{"formula": "orthorhombic La₇Sr", "sg": "Immm", "xc": "r²SCAN", "DOS near E_F (about ±0.2 eV) [states/eV per atom]": 1.551}
{"formula": "orthorhombic GaIr₃La₄", "sg": "Pmm2", "xc": "r²SCAN", "DOS near E_F (about ±0.4 eV) [states/eV per atom]": 0.585}
{"formula": "trigonal Al₂CuRu₃", "sg": "P3̄m1", "case": "(101̄0) face, 14.5-Å-thick slab", "xc": "PBEsol", "WF [eV]": 4.69}
{"formula": "hexagonal ordered Hf₂CSi₀.₅Ge₀.₅", "sg": "P6̄m2", "case": "(112̄0) face, 8.1-Å-thick slab", "xc": "HSE03", "calculated bandgap energy [eV]": 0.00}
{"formula": "orthorhombic HfO₈V₃", "sg": "Pmmm", "case": "substitutional Bi impurity at the vanadium site (site 1 of 3), 1 out of 9", "xc": "PBEsol", "substitutional energy [eV]": 3.94}
{"formula": "monoclinic BiIn₂Sb₃Te₉", "sg": "Cm", "xc": "vdW-DF-C09", "DOS near E_F (about ±0.4 eV) [states/eV per atom]": 0.222}
{"formula": "orthorhombic Cs₂SbTl", "sg": "Imm2", "case": "(100) face, 9.2-Å-thick slab", "xc": "PET-OMAD-S+D3(BJ) (machine-learned potential)", "surface energy σ [J m-2]": 0.47}
{"formula": "CuCoS2", "sg": "R-3m", "case": "(11-20) surface, 11.6 Å film", "xc": "PBEsol", "surface energy σ [J m-2]": 0.79}
{"formula": "monoclinic CSi₅", "sg": "P2/m", "case": "neutral Si vacancy (site 5 of 5), supercell size: 48 atoms, chemical potential limit: Si-rich", "xc": "SevenNet-l3i5 (machine-learned potential)", "formation energy [eV]": 0.87}
{"formula": "SeO3", "sg": "R-3c", "xc": "PBEsol", "effective mass of electrons [m_e]": 0.37}
{"formula": "MgCdZn4O6", "sg": "P3", "case": "neutral Cd interstitial, 36-atom cell, from the pure elements", "xc": "SevenNet-l3i5 (machine-learned potential)", "formation energy [eV]": 3.51}
{"formula": "HfIr2Zn", "sg": "Fm-3m", "xc": "r²SCAN", "atomic volume [A^3/atom]": 15.4}
{"formula": "Mg5Zn4Al4", "sg": "I4/m", "xc": "HSE06", "remark": "doubtful: it includes the strain energy of another functional's geometry", "formation energy per atom [eV/atom]": -0.01}
{"formula": "monoclinic C₃Ge₂Si₃", "sg": "Pm", "case": "substitutional N impurity at the C site (site 1 of 3), 1 out of 12", "xc": "SevenNet-l3i5 (machine-learned potential)", "substitutional energy [eV]": 0.20}
{"formula": "trigonal CoFe₅", "sg": "P3̄m1", "case": "substitutional Zn impurity at the Co site, Zn doping level: 12.5%", "xc": "PBEsol", "remark": "doubtful", "DOS near E_F (about ±0.4 eV) [states/eV per atom]": 1.267, "spin polarization around the Fermi energy [%]": 2.83, "net spin magnetisation per cell [μ_B]": 7.254, "largest local spin magnetic moment μ_spin [μ_B]": 1.358}
{"formula": "trigonal Te₆Zr₅", "sg": "P3̄m1", "case": "substitutional Nb impurity at the Zr site (site 1 of 4), 1 out of 15", "xc": "r²SCAN", "substitutional energy [eV]": 1.66}
{"formula": "monoclinic Mo₄ReS₉Te", "sg": "Cm", "case": "atomically thin sheet, 1-layer-thick film", "xc": "r²SCAN", "remark": "doubtful", "WF [eV]": 3.97}
{"formula": "Y4As2PSb", "sg": "Cmmm", "xc": "HSE06", "calculated bandgap energy [eV]": 0.00}
{"formula": "tetragonal MnNi₂Zn", "sg": "P4/mmm", "case": "neutral Mn vacancy, 32-atom host supercell, chemical potentials taken from the elemental phases", "xc": "PET-OMat-S (machine-learned potential)", "remark": "doubtful: it relaxed to a cell whose proportions differ from the given one's by over 8%", "formation energy [eV]": 1.59}
{"formula": "hexagonal barium iridium trioxide", "sg": "P6₃mc", "xc": "rVV10", "DOS near E_F (about ±0.4 eV) [states/eV per atom]": 0.487}
{"formula": "D1a Ni₄W", "case": "(101) face, 6.0-Å-thick slab", "xc": "r²SCAN", "DOS near E_F (about ±0.2 eV) [states/eV per atom]": 1.156}
{"formula": "tetragonal Cl₄KTl", "sg": "I4₁/a", "case": "(001) face, 7.5-Å-thick slab", "xc": "HSE06", "calculated minimum direct band gap [eV]": 4.205}
{"formula": "hexagonal CGaV₂", "sg": "P6₃/mmc", "case": "(101̄0) face, 5.0-Å-thick slab", "xc": "HSE06", "remark": "doubtful: it includes the strain energy of another functional's geometry", "surface energy σ [J m-2]": 2.88}
{"formula": "orthorhombic GePtZr", "sg": "Pnma", "xc": "rVV10", "calculated bandgap energy [eV]": 0.00}